Relaxed structures from a DFT study of the reaction O-InCl2* + H2O → O-InCl(OH)* + HCl (co-reactant's ligand exchange; following O-H* + InCl3 → O-InCl2* + HCl; the grafted In is bonded to one O and one OH of the surface) on hydroxylated rutile SnO2(110), with 4.7 terminal OH and 4.7 bridging OH per nm²

They can include metastable forms and reference structures, such as a clean host or a free molecule. Learned potentials proposed many of the starting structures, and made any amorphous part.

A slab (ClH24InO109Sn48), relaxed in r2SCAN+rVV10 with the first 90 atoms held:
183
Lattice="11.7086 0 0 4.0184 10.9974 0 0 0 30" pbc="T T F"
H 0.828 0.143 6.003
H 3.453 1.976 6.006
H 6.062 3.806 6
H 8.692 5.643 6.003
H 11.317 7.475 6.007
H 13.927 9.304 6.001
O 2.922 1.295 6.444
O 5.537 3.125 6.444
O 8.164 4.962 6.444
O 10.786 6.794 6.445
O 13.402 8.622 6.445
O 4.319 10.459 6.444
H 6.565 1.755 6.693
H 9.187 3.588 6.692
H 11.807 5.422 6.694
H 2.718 7.256 6.695
H 5.341 9.089 6.694
H 7.963 10.921 6.693
O 7.095 1.01 7.107
O 9.716 2.843 7.107
O 12.337 4.676 7.109
O 3.249 6.51 7.108
O 5.871 8.343 7.108
O 8.492 10.176 7.108
O 9.669 0.12 8.24
O 12.29 1.953 8.241
O 3.202 3.786 8.242
O 5.824 5.619 8.24
O 8.445 7.452 8.241
O 11.066 9.284 8.242
Sn 2.659 1.777 8.392
Sn 5.279 3.61 8.392
Sn 7.901 5.443 8.391
Sn 10.522 7.275 8.392
Sn 13.143 9.109 8.392
Sn 4.056 10.942 8.392
Sn 8.5 1.793 8.464
Sn 11.122 3.626 8.466
Sn 2.034 5.459 8.466
Sn 4.655 7.292 8.465
Sn 7.277 9.125 8.466
Sn 9.898 10.958 8.466
O 4.719 1.633 8.638
O 7.339 3.466 8.635
O 9.961 5.299 8.638
O 12.582 7.132 8.639
O 3.494 8.965 8.635
O 6.116 10.798 8.637
O 7.262 0.776 9.745
O 9.883 2.609 9.745
O 12.504 4.442 9.746
O 3.417 6.274 9.745
O 6.038 8.107 9.745
O 8.659 9.94 9.746
O 11.658 0.071 10.449
O 2.571 1.904 10.45
O 5.192 3.738 10.449
O 7.813 5.571 10.449
O 10.434 7.403 10.45
O 13.055 9.236 10.45
Sn 1.314 0.911 11.747
O 5.114 1.058 11.712
Sn 3.936 2.744 11.747
O 7.735 2.891 11.712
Sn 6.556 4.577 11.747
O 10.356 4.724 11.713
Sn 9.178 6.41 11.747
O 12.977 6.557 11.713
Sn 11.799 8.243 11.747
O 3.89 8.39 11.713
Sn 14.42 10.076 11.748
O 6.511 10.223 11.714
Sn 7.173 0.905 11.802
Sn 9.794 2.737 11.802
Sn 12.415 4.57 11.802
Sn 3.328 6.403 11.802
Sn 5.949 8.236 11.802
Sn 8.57 10.069 11.803
O 9.226 0.759 11.857
O 11.847 2.592 11.857
O 2.76 4.425 11.857
O 5.381 6.258 11.858
O 8.002 8.091 11.858
O 10.623 9.924 11.857
O 2.657 1.782 13.054
O 5.278 3.615 13.054
O 7.899 5.448 13.054
O 10.52 7.281 13.055
O 13.141 9.114 13.055
O 4.054 10.947 13.054
O 7.124 0.963 13.848
O 9.747 2.805 13.845
O 12.367 4.638 13.847
O 3.283 6.467 13.845
O 5.909 8.297 13.847
O 8.532 10.131 13.852
Sn 11.7 0.016 15.097
O 9.644 0.163 15.055
Sn 2.611 1.846 15.105
O 12.267 1.996 15.054
Sn 5.227 3.678 15.106
O 3.175 3.827 15.055
Sn 7.851 5.512 15.097
O 5.795 5.661 15.062
Sn 4.624 7.345 15.147
Sn 10.476 7.345 15.099
O 8.42 7.494 15.055
Sn 7.249 9.176 15.148
Sn 13.1 9.182 15.104
O 11.042 9.327 15.069
Sn 5.843 0.008 15.167
O 4.667 1.692 15.179
Sn 8.463 1.843 15.15
O 7.284 3.529 15.179
Sn 11.089 3.676 15.157
O 9.91 5.361 15.18
Sn 13.71 5.51 15.151
O 12.534 7.197 15.184
O 3.45 9.027 15.167
O 6.069 10.857 15.178
O 9.82 2.689 16.442
O 3.359 6.372 16.446
O 7.189 0.871 16.453
O 12.451 4.532 16.45
O 5.977 8.216 16.452
O 8.575 10.033 16.476
O 11.655 0.099 17.147
O 7.768 5.621 17.148
O 2.549 1.92 17.161
O 5.141 3.761 17.167
O 10.402 7.454 17.153
O 13.066 9.281 17.161
O 7.684 2.941 18.264
O 10.309 4.782 18.259
O 12.945 6.616 18.3
O 3.876 8.454 18.329
Sn 1.266 0.97 18.449
O 5.042 1.084 18.365
Sn 6.526 4.601 18.425
Sn 9.155 6.434 18.423
Sn 11.792 8.283 18.416
Sn 7.126 0.966 18.514
Sn 3.889 2.772 18.476
Sn 9.742 2.802 18.5
Sn 12.372 4.633 18.513
Sn 3.289 6.466 18.498
Sn 5.922 8.269 18.5
Sn 8.552 10.102 18.546
Sn 14.415 10.14 18.461
O 6.481 10.256 18.524
O 9.195 0.797 18.619
O 11.799 2.649 18.588
O 2.744 4.475 18.631
O 5.366 6.274 18.606
O 7.977 8.092 18.628
O 10.642 9.951 18.57
O 2.561 1.878 19.772
O 5.313 3.571 19.807
O 7.93 5.395 19.785
O 10.546 7.26 19.79
O 13.171 9.086 19.802
O 4.041 10.991 19.779
H 5.844 2.832 20.225
H 8.457 4.651 20.205
H 11.073 6.517 20.212
H 13.685 8.376 20.263
O 6.903 1.436 20.465
O 9.494 3.276 20.451
O 12.092 5.112 20.455
O 3.155 6.93 20.468
O 5.638 8.326 20.576
O 8.676 10.195 20.567
H 2.647 1.303 20.668
H 4.944 7.657 20.766
H 6.375 0.746 20.895
H 8.968 2.595 20.895
H 11.549 4.435 20.886
H 9.011 9.353 20.898
H 2.705 6.241 20.975
In 4.972 10.14 21.447
H 7.386 10.832 21.453
O 2.559 0.347 21.705
Cl 15.119 9.612 23.067

A slab (ClH24InO109Sn48), relaxed in r2SCAN+rVV10 with the first 90 atoms held:
183
Lattice="11.7086 0 0 4.0184 10.9974 0 0 0 30" pbc="T T F"
H 0.828 0.143 6.003
H 3.453 1.976 6.006
H 6.062 3.806 6
H 8.692 5.643 6.003
H 11.317 7.475 6.007
H 13.927 9.304 6.001
O 2.922 1.295 6.444
O 5.537 3.125 6.444
O 8.164 4.962 6.444
O 10.786 6.794 6.445
O 13.402 8.622 6.445
O 4.319 10.459 6.444
H 6.565 1.755 6.693
H 9.187 3.588 6.692
H 11.807 5.422 6.694
H 2.718 7.256 6.695
H 5.341 9.089 6.694
H 7.963 10.921 6.693
O 7.095 1.01 7.107
O 9.716 2.843 7.107
O 12.337 4.676 7.109
O 3.249 6.51 7.108
O 5.871 8.343 7.108
O 8.492 10.176 7.108
O 9.669 0.12 8.24
O 12.29 1.953 8.241
O 3.202 3.786 8.242
O 5.824 5.619 8.24
O 8.445 7.452 8.241
O 11.066 9.284 8.242
Sn 2.659 1.777 8.392
Sn 5.279 3.61 8.392
Sn 7.901 5.443 8.391
Sn 10.522 7.275 8.392
Sn 13.143 9.109 8.392
Sn 4.056 10.942 8.392
Sn 8.5 1.793 8.464
Sn 11.122 3.626 8.466
Sn 2.034 5.459 8.466
Sn 4.655 7.292 8.465
Sn 7.277 9.125 8.466
Sn 9.898 10.958 8.466
O 4.719 1.633 8.638
O 7.339 3.466 8.635
O 9.961 5.299 8.638
O 12.582 7.132 8.639
O 3.494 8.965 8.635
O 6.116 10.798 8.637
O 7.262 0.776 9.745
O 9.883 2.609 9.745
O 12.504 4.442 9.746
O 3.417 6.274 9.745
O 6.038 8.107 9.745
O 8.659 9.94 9.746
O 11.658 0.071 10.449
O 2.571 1.904 10.45
O 5.192 3.738 10.449
O 7.813 5.571 10.449
O 10.434 7.403 10.45
O 13.055 9.236 10.45
Sn 1.314 0.911 11.747
O 5.114 1.058 11.712
Sn 3.936 2.744 11.747
O 7.735 2.891 11.712
Sn 6.556 4.577 11.747
O 10.356 4.724 11.713
Sn 9.178 6.41 11.747
O 12.977 6.557 11.713
Sn 11.799 8.243 11.747
O 3.89 8.39 11.713
Sn 14.42 10.076 11.748
O 6.511 10.223 11.714
Sn 7.173 0.905 11.802
Sn 9.794 2.737 11.802
Sn 12.415 4.57 11.802
Sn 3.328 6.403 11.802
Sn 5.949 8.236 11.802
Sn 8.57 10.069 11.803
O 9.226 0.759 11.857
O 11.847 2.592 11.857
O 2.76 4.425 11.857
O 5.381 6.258 11.858
O 8.002 8.091 11.858
O 10.623 9.924 11.857
O 2.657 1.782 13.054
O 5.278 3.615 13.054
O 7.899 5.448 13.054
O 10.52 7.281 13.055
O 13.141 9.114 13.055
O 4.054 10.947 13.054
O 7.124 0.97 13.847
O 9.748 2.805 13.844
O 12.375 4.637 13.849
O 5.903 8.296 13.845
O 8.529 10.135 13.847
O 3.281 6.461 13.851
Sn 11.699 0.014 15.098
O 9.645 0.161 15.058
Sn 2.606 1.844 15.106
O 12.264 1.995 15.053
Sn 5.231 3.68 15.097
Sn 11.092 3.68 15.15
O 3.174 3.825 15.068
Sn 7.855 5.514 15.098
O 5.799 5.663 15.056
Sn 4.618 7.338 15.148
Sn 10.477 7.348 15.106
O 8.421 7.497 15.058
Sn 7.245 9.176 15.139
Sn 13.096 9.179 15.104
O 11.039 9.327 15.06
Sn 5.843 0.01 15.162
O 4.664 1.694 15.181
Sn 8.469 1.844 15.152
O 7.29 3.53 15.18
O 9.912 5.365 15.179
Sn 13.713 5.511 15.167
O 12.534 7.194 15.18
O 3.447 9.024 15.179
O 6.066 10.855 15.171
O 7.205 0.854 16.443
O 9.833 2.696 16.441
O 5.968 8.211 16.444
O 12.441 4.54 16.455
O 3.357 6.382 16.472
O 8.573 10.028 16.459
O 5.149 3.79 17.146
O 11.649 0.092 17.151
O 2.524 1.906 17.168
O 7.783 5.636 17.15
O 10.422 7.454 17.168
O 13.047 9.261 17.157
O 5.065 1.108 18.26
O 7.688 2.946 18.25
O 10.317 4.783 18.275
Sn 3.905 2.77 18.421
Sn 6.54 4.601 18.416
Sn 9.164 6.448 18.434
O 12.963 6.623 18.358
Sn 14.387 10.141 18.436
O 6.446 10.241 18.432
Sn 1.261 0.944 18.477
Sn 7.13 0.963 18.501
Sn 9.749 2.808 18.501
Sn 12.374 4.635 18.515
Sn 3.302 6.438 18.547
Sn 5.928 8.265 18.479
Sn 11.789 8.292 18.467
O 3.865 8.434 18.456
Sn 8.531 10.133 18.525
O 9.197 0.824 18.582
O 11.824 2.636 18.633
O 2.731 4.428 18.588
O 5.391 6.279 18.6
O 7.994 8.12 18.645
O 10.593 9.954 18.603
O 2.682 1.755 19.808
O 5.31 3.568 19.778
O 7.931 5.405 19.789
O 10.555 7.237 19.811
O 13.084 9.243 19.76
O 4.019 10.966 19.784
H 5.839 2.827 20.196
H 8.46 4.661 20.207
H 11.082 6.501 20.234
H 3.201 1.046 20.272
O 6.878 1.442 20.446
O 9.474 3.272 20.452
O 12.14 5.073 20.472
O 8.395 10.649 20.475
O 3.288 6.47 20.56
O 5.807 8.342 20.578
H 13.55 9.004 20.667
H 6.311 0.776 20.865
H 8.923 2.598 20.875
H 11.624 4.383 20.912
H 2.654 5.807 20.871
H 5.538 7.454 20.864
H 8.047 9.954 21.045
In 4.499 9.804 21.441
H 2.978 7.852 21.473
O 14.497 8.782 21.763
Cl 1.792 0.009 22.917

A slab (ClH24InO109Sn48), relaxed in r2SCAN+rVV10 with the first 90 atoms held:
183
Lattice="11.7086 0 0 4.0184 10.9974 0 0 0 30" pbc="T T F"
H 0.828 0.143 6.003
H 3.453 1.976 6.006
H 6.062 3.806 6
H 8.692 5.643 6.003
H 11.317 7.475 6.007
H 13.927 9.304 6.001
O 2.922 1.295 6.444
O 5.537 3.125 6.444
O 8.164 4.962 6.444
O 10.786 6.794 6.445
O 13.402 8.622 6.445
O 4.319 10.459 6.444
H 6.565 1.755 6.693
H 9.187 3.588 6.692
H 11.807 5.422 6.694
H 2.718 7.256 6.695
H 5.341 9.089 6.694
H 7.963 10.921 6.693
O 7.095 1.01 7.107
O 9.716 2.843 7.107
O 12.337 4.676 7.109
O 3.249 6.51 7.108
O 5.871 8.343 7.108
O 8.492 10.176 7.108
O 9.669 0.12 8.24
O 12.29 1.953 8.241
O 3.202 3.786 8.242
O 5.824 5.619 8.24
O 8.445 7.452 8.241
O 11.066 9.284 8.242
Sn 2.659 1.777 8.392
Sn 5.279 3.61 8.392
Sn 7.901 5.443 8.391
Sn 10.522 7.275 8.392
Sn 13.143 9.109 8.392
Sn 4.056 10.942 8.392
Sn 8.5 1.793 8.464
Sn 11.122 3.626 8.466
Sn 2.034 5.459 8.466
Sn 4.655 7.292 8.465
Sn 7.277 9.125 8.466
Sn 9.898 10.958 8.466
O 4.719 1.633 8.638
O 7.339 3.466 8.635
O 9.961 5.299 8.638
O 12.582 7.132 8.639
O 3.494 8.965 8.635
O 6.116 10.798 8.637
O 7.262 0.776 9.745
O 9.883 2.609 9.745
O 12.504 4.442 9.746
O 3.417 6.274 9.745
O 6.038 8.107 9.745
O 8.659 9.94 9.746
O 11.658 0.071 10.449
O 2.571 1.904 10.45
O 5.192 3.738 10.449
O 7.813 5.571 10.449
O 10.434 7.403 10.45
O 13.055 9.236 10.45
Sn 1.314 0.911 11.747
O 5.114 1.058 11.712
Sn 3.936 2.744 11.747
O 7.735 2.891 11.712
Sn 6.556 4.577 11.747
O 10.356 4.724 11.713
Sn 9.178 6.41 11.747
O 12.977 6.557 11.713
Sn 11.799 8.243 11.747
O 3.89 8.39 11.713
Sn 14.42 10.076 11.748
O 6.511 10.223 11.714
Sn 7.173 0.905 11.802
Sn 9.794 2.737 11.802
Sn 12.415 4.57 11.802
Sn 3.328 6.403 11.802
Sn 5.949 8.236 11.802
Sn 8.57 10.069 11.803
O 9.226 0.759 11.857
O 11.847 2.592 11.857
O 2.76 4.425 11.857
O 5.381 6.258 11.858
O 8.002 8.091 11.858
O 10.623 9.924 11.857
O 2.657 1.782 13.054
O 5.278 3.615 13.054
O 7.899 5.448 13.054
O 10.52 7.281 13.055
O 13.141 9.114 13.055
O 4.054 10.947 13.054
O 7.119 0.962 13.849
O 9.749 2.804 13.844
O 12.368 4.636 13.847
O 3.283 6.466 13.845
O 5.909 8.304 13.848
O 8.531 10.135 13.855
Sn 11.7 0.014 15.095
O 9.646 0.162 15.055
Sn 2.61 1.845 15.106
Sn 8.463 1.842 15.143
O 12.267 1.995 15.056
Sn 5.229 3.682 15.1
O 3.174 3.826 15.061
Sn 7.853 5.513 15.099
O 5.797 5.666 15.055
Sn 4.624 7.347 15.143
Sn 10.474 7.345 15.101
O 8.42 7.493 15.054
Sn 13.096 9.182 15.102
O 11.039 9.327 15.069
Sn 5.838 0.008 15.182
O 4.665 1.696 15.183
O 7.286 3.53 15.177
Sn 11.089 3.676 15.156
O 9.911 5.36 15.179
Sn 13.709 5.51 15.151
O 12.533 7.196 15.181
O 3.447 9.026 15.17
Sn 7.253 9.177 15.154
O 6.068 10.858 15.186
O 7.205 0.866 16.445
O 9.824 2.684 16.44
O 3.36 6.373 16.444
O 12.452 4.529 16.45
O 5.972 8.22 16.453
O 8.567 10.03 16.49
O 11.65 0.095 17.148
O 2.534 1.922 17.172
O 5.146 3.791 17.154
O 7.771 5.628 17.151
O 10.401 7.449 17.153
O 13.058 9.27 17.158
O 5.051 1.106 18.266
O 7.688 2.944 18.258
O 10.309 4.778 18.267
O 12.947 6.614 18.303
O 3.875 8.453 18.336
Sn 3.909 2.775 18.442
Sn 6.533 4.603 18.427
Sn 9.155 6.441 18.435
Sn 11.781 8.283 18.426
Sn 14.401 10.133 18.446
Sn 1.257 0.96 18.45
Sn 7.121 0.969 18.503
Sn 9.742 2.8 18.499
Sn 12.373 4.631 18.511
Sn 3.289 6.463 18.494
Sn 5.926 8.265 18.497
O 9.192 0.795 18.62
O 11.804 2.64 18.599
O 2.748 4.466 18.626
O 5.365 6.273 18.613
O 7.972 8.099 18.625
O 10.641 9.955 18.553
Sn 8.557 10.115 18.584
O 6.463 10.257 18.567
O 2.576 1.879 19.772
O 5.318 3.556 19.796
O 7.929 5.394 19.791
O 10.561 7.238 19.784
O 13.175 9.082 19.802
O 4.017 10.985 19.785
H 5.851 2.798 20.197
H 8.455 4.652 20.21
H 11.086 6.501 20.209
H 13.685 8.359 20.249
O 6.842 1.419 20.448
O 9.494 3.264 20.454
O 12.113 5.084 20.461
O 3.149 6.918 20.471
O 8.79 10.334 20.538
H 2.716 1.383 20.626
O 5.62 8.301 20.581
H 6.258 0.723 20.807
H 4.956 7.599 20.756
H 8.964 2.583 20.893
H 11.548 4.416 20.877
H 2.675 6.234 20.963
H 7.967 10.504 21.025
In 4.838 10.05 21.436
O 2.432 0.25 21.797
H 2.548 0.495 22.719
Cl 15.102 9.56 23.174

A slab (ClH24InO109Sn48), relaxed in r2SCAN+rVV10 with the first 90 atoms held:
183
Lattice="11.7086 0 0 4.0184 10.9974 0 0 0 30" pbc="T T F"
H 0.828 0.143 6.003
H 3.453 1.976 6.006
H 6.062 3.806 6
H 8.692 5.643 6.003
H 11.317 7.475 6.007
H 13.927 9.304 6.001
O 2.922 1.295 6.444
O 5.537 3.125 6.444
O 8.164 4.962 6.444
O 10.786 6.794 6.445
O 13.402 8.622 6.445
O 4.319 10.459 6.444
H 6.565 1.755 6.693
H 9.187 3.588 6.692
H 11.807 5.422 6.694
H 2.718 7.256 6.695
H 5.341 9.089 6.694
H 7.963 10.921 6.693
O 7.095 1.01 7.107
O 9.716 2.843 7.107
O 12.337 4.676 7.109
O 3.249 6.51 7.108
O 5.871 8.343 7.108
O 8.492 10.176 7.108
O 9.669 0.12 8.24
O 12.29 1.953 8.241
O 3.202 3.786 8.242
O 5.824 5.618 8.24
O 8.445 7.452 8.241
O 11.066 9.284 8.242
Sn 2.659 1.777 8.392
Sn 5.279 3.61 8.392
Sn 7.901 5.443 8.391
Sn 10.522 7.275 8.392
Sn 13.143 9.109 8.392
Sn 4.056 10.942 8.392
Sn 8.5 1.793 8.464
Sn 11.122 3.626 8.466
Sn 2.034 5.459 8.466
Sn 4.655 7.292 8.465
Sn 7.277 9.125 8.466
Sn 9.898 10.958 8.466
O 4.719 1.633 8.638
O 7.339 3.466 8.635
O 9.961 5.299 8.638
O 12.582 7.132 8.638
O 3.494 8.965 8.635
O 6.116 10.798 8.637
O 7.262 0.776 9.745
O 9.883 2.609 9.745
O 12.504 4.442 9.746
O 3.417 6.274 9.746
O 6.038 8.107 9.745
O 8.659 9.94 9.746
O 11.658 0.071 10.449
O 2.571 1.904 10.45
O 5.192 3.738 10.449
O 7.813 5.57 10.449
O 10.434 7.403 10.45
O 13.056 9.236 10.45
Sn 1.314 0.911 11.747
O 5.114 1.058 11.712
Sn 3.936 2.744 11.747
O 7.735 2.891 11.712
Sn 6.556 4.577 11.747
O 10.356 4.724 11.713
Sn 9.178 6.41 11.747
O 12.977 6.557 11.713
Sn 11.799 8.243 11.747
O 3.89 8.39 11.713
Sn 14.42 10.076 11.748
O 6.511 10.223 11.714
Sn 7.173 0.904 11.802
Sn 9.794 2.737 11.802
Sn 12.415 4.57 11.802
Sn 3.328 6.403 11.802
Sn 5.949 8.236 11.802
Sn 8.57 10.069 11.802
O 9.226 0.759 11.857
O 11.847 2.592 11.857
O 2.76 4.425 11.858
O 5.381 6.258 11.858
O 8.002 8.091 11.858
O 10.623 9.924 11.857
O 2.657 1.782 13.054
O 5.278 3.615 13.054
O 7.899 5.448 13.054
O 10.52 7.28 13.054
O 13.141 9.114 13.054
O 4.054 10.947 13.054
O 7.125 0.963 13.848
O 9.747 2.804 13.845
O 12.367 4.638 13.846
O 3.283 6.467 13.845
O 5.91 8.297 13.847
O 8.533 10.131 13.851
Sn 11.7 0.016 15.097
O 9.644 0.163 15.056
Sn 2.612 1.846 15.105
O 12.267 1.996 15.055
Sn 5.227 3.678 15.106
O 3.175 3.827 15.056
Sn 7.852 5.512 15.097
O 5.795 5.661 15.062
Sn 4.624 7.345 15.147
Sn 10.476 7.345 15.098
O 8.421 7.494 15.056
Sn 7.249 9.176 15.148
Sn 13.1 9.182 15.103
O 11.042 9.327 15.07
Sn 5.843 0.008 15.167
O 4.668 1.692 15.179
Sn 8.463 1.843 15.15
O 7.284 3.528 15.178
Sn 11.089 3.676 15.157
O 9.91 5.361 15.179
Sn 13.71 5.51 15.151
O 12.534 7.197 15.184
O 3.45 9.027 15.167
O 6.069 10.857 15.178
O 9.821 2.688 16.441
O 12.452 4.531 16.45
O 3.359 6.371 16.446
O 7.189 0.871 16.453
O 5.977 8.217 16.452
O 8.576 10.033 16.475
O 11.655 0.099 17.147
O 7.768 5.621 17.147
O 2.549 1.92 17.161
O 5.141 3.76 17.166
O 10.402 7.454 17.152
O 13.066 9.28 17.161
O 7.684 2.941 18.264
O 10.309 4.782 18.26
O 12.945 6.616 18.3
O 3.876 8.453 18.328
Sn 1.266 0.97 18.449
O 5.042 1.084 18.366
Sn 6.527 4.601 18.424
Sn 9.156 6.434 18.422
Sn 11.792 8.283 18.416
Sn 7.127 0.966 18.514
Sn 3.89 2.772 18.475
Sn 9.743 2.802 18.5
Sn 12.373 4.633 18.513
Sn 3.289 6.466 18.498
Sn 5.922 8.269 18.5
Sn 8.553 10.102 18.546
Sn 14.415 10.139 18.461
O 6.481 10.256 18.525
O 9.196 0.796 18.618
O 11.8 2.649 18.587
O 2.744 4.474 18.63
O 5.366 6.274 18.604
O 7.977 8.091 18.628
O 10.642 9.951 18.569
O 2.561 1.879 19.772
O 5.313 3.572 19.807
O 7.93 5.396 19.784
O 10.547 7.26 19.79
O 13.171 9.086 19.802
O 4.041 10.99 19.78
H 5.843 2.833 20.225
H 8.456 4.653 20.204
H 11.073 6.517 20.212
H 13.685 8.377 20.265
O 6.905 1.435 20.465
O 9.495 3.276 20.451
O 12.092 5.111 20.455
O 3.158 6.928 20.468
O 5.639 8.326 20.575
O 8.677 10.195 20.566
H 2.648 1.307 20.666
H 4.943 7.658 20.765
H 6.377 0.746 20.896
H 8.969 2.594 20.894
H 11.549 4.435 20.885
H 9.015 9.354 20.897
H 2.71 6.239 20.976
In 4.973 10.139 21.447
H 7.386 10.833 21.455
O 2.558 0.347 21.707
Cl 15.122 9.604 23.067

A slab (ClH24InO109Sn48), relaxed in r2SCAN+rVV10 with the first 90 atoms held:
183
Lattice="11.7086 0 0 4.0184 10.9974 0 0 0 30" pbc="T T F"
H 0.828 0.143 6.003
H 3.453 1.976 6.006
H 6.062 3.806 6
H 8.692 5.643 6.003
H 11.317 7.475 6.007
H 13.927 9.304 6.001
O 2.922 1.295 6.444
O 5.537 3.125 6.444
O 8.164 4.962 6.444
O 10.786 6.794 6.445
O 13.402 8.622 6.445
O 4.319 10.459 6.444
H 6.565 1.755 6.693
H 9.187 3.588 6.692
H 11.807 5.422 6.694
H 2.718 7.256 6.695
H 5.341 9.089 6.694
H 7.963 10.921 6.693
O 7.095 1.01 7.107
O 9.716 2.843 7.107
O 12.337 4.676 7.109
O 3.249 6.51 7.108
O 5.871 8.343 7.108
O 8.492 10.176 7.108
O 9.669 0.12 8.24
O 12.29 1.953 8.241
O 3.202 3.786 8.242
O 5.824 5.618 8.24
O 8.445 7.452 8.241
O 11.066 9.284 8.242
Sn 2.659 1.777 8.392
Sn 5.279 3.61 8.392
Sn 7.901 5.443 8.391
Sn 10.522 7.275 8.392
Sn 13.143 9.109 8.392
Sn 4.056 10.942 8.392
Sn 8.5 1.793 8.464
Sn 11.122 3.626 8.466
Sn 2.034 5.459 8.466
Sn 4.655 7.292 8.465
Sn 7.277 9.125 8.466
Sn 9.898 10.958 8.466
O 4.719 1.633 8.638
O 7.339 3.466 8.635
O 9.961 5.299 8.638
O 12.582 7.132 8.638
O 3.494 8.965 8.635
O 6.116 10.798 8.637
O 7.262 0.776 9.745
O 9.883 2.609 9.745
O 12.504 4.442 9.746
O 3.417 6.274 9.746
O 6.038 8.107 9.745
O 8.659 9.94 9.746
O 11.658 0.071 10.449
O 2.571 1.904 10.45
O 5.192 3.738 10.449
O 7.813 5.57 10.449
O 10.434 7.403 10.45
O 13.056 9.236 10.45
Sn 1.314 0.911 11.747
O 5.114 1.058 11.712
Sn 3.936 2.744 11.747
O 7.735 2.891 11.712
Sn 6.556 4.577 11.747
O 10.356 4.724 11.713
Sn 9.178 6.41 11.747
O 12.977 6.557 11.713
Sn 11.799 8.243 11.747
O 3.89 8.39 11.713
Sn 14.42 10.076 11.748
O 6.511 10.223 11.714
Sn 7.173 0.904 11.802
Sn 9.794 2.737 11.802
Sn 12.415 4.57 11.802
Sn 3.328 6.403 11.802
Sn 5.949 8.236 11.802
Sn 8.57 10.069 11.802
O 9.226 0.759 11.857
O 11.847 2.592 11.857
O 2.76 4.425 11.858
O 5.381 6.258 11.858
O 8.002 8.091 11.858
O 10.623 9.924 11.857
O 2.657 1.782 13.054
O 5.278 3.615 13.054
O 7.899 5.448 13.054
O 10.52 7.28 13.054
O 13.141 9.114 13.054
O 4.054 10.947 13.054
O 7.128 0.959 13.848
O 9.746 2.806 13.844
O 12.364 4.639 13.846
O 3.282 6.472 13.844
O 5.911 8.293 13.845
O 8.536 10.127 13.85
O 12.264 1.996 15.048
O 3.176 3.83 15.044
Sn 11.705 0.016 15.103
O 9.649 0.163 15.066
Sn 2.613 1.845 15.1
Sn 8.464 1.843 15.145
Sn 5.224 3.675 15.112
Sn 7.852 5.51 15.097
Sn 13.711 5.509 15.143
O 5.792 5.659 15.07
Sn 4.623 7.344 15.143
Sn 10.476 7.345 15.101
O 8.421 7.492 15.059
Sn 7.251 9.176 15.144
Sn 13.1 9.183 15.104
O 11.043 9.326 15.073
Sn 5.843 0.008 15.168
O 4.672 1.69 15.165
O 7.281 3.527 15.184
Sn 11.089 3.675 15.157
O 9.912 5.361 15.18
O 12.535 7.197 15.188
O 3.45 9.027 15.173
O 6.07 10.853 15.166
O 7.198 0.864 16.448
O 9.813 2.695 16.44
O 12.458 4.534 16.448
O 3.351 6.376 16.445
O 5.975 8.217 16.445
O 8.572 10.035 16.476
O 2.555 1.918 17.135
O 7.769 5.615 17.147
O 11.68 0.098 17.16
O 5.12 3.751 17.178
O 10.405 7.454 17.158
O 13.067 9.275 17.167
O 5.067 1.086 18.348
O 7.689 2.939 18.271
O 10.326 4.799 18.258
O 12.945 6.616 18.349
O 3.877 8.454 18.339
Sn 6.518 4.59 18.416
Sn 9.151 6.434 18.428
Sn 11.788 8.284 18.425
Sn 14.423 10.147 18.45
Sn 1.295 0.986 18.471
Sn 7.129 0.96 18.504
Sn 3.867 2.749 18.504
Sn 9.74 2.807 18.498
Sn 12.374 4.618 18.506
Sn 3.291 6.469 18.493
Sn 5.932 8.258 18.485
O 6.482 10.238 18.546
O 9.196 0.795 18.622
O 11.788 2.64 18.559
O 5.365 6.269 18.588
O 7.982 8.095 18.615
O 10.636 9.946 18.58
Sn 8.552 10.103 18.552
O 2.741 4.491 18.672
O 2.571 1.867 19.77
O 5.311 3.573 19.817
O 7.917 5.387 19.778
O 10.544 7.257 19.792
O 13.176 9.099 19.807
O 4.041 10.99 19.796
H 5.82 2.833 20.243
H 8.432 4.632 20.195
H 11.033 6.551 20.274
H 13.677 8.395 20.278
O 9.404 3.223 20.447
O 6.79 1.303 20.47
O 11.957 4.902 20.472
O 3.234 6.951 20.481
O 5.652 8.289 20.566
O 8.63 10.198 20.578
H 4.932 7.632 20.723
H 10.226 3.581 20.817
H 9.417 10.712 20.826
H 7.613 1.523 20.928
H 2.627 1.008 21
H 12.664 4.616 21.058
H 2.984 6.221 21.056
H 7.525 10.717 21.279
In 4.961 10.077 21.405
O 2.649 0.221 21.668
Cl 3.586 9.654 23.21
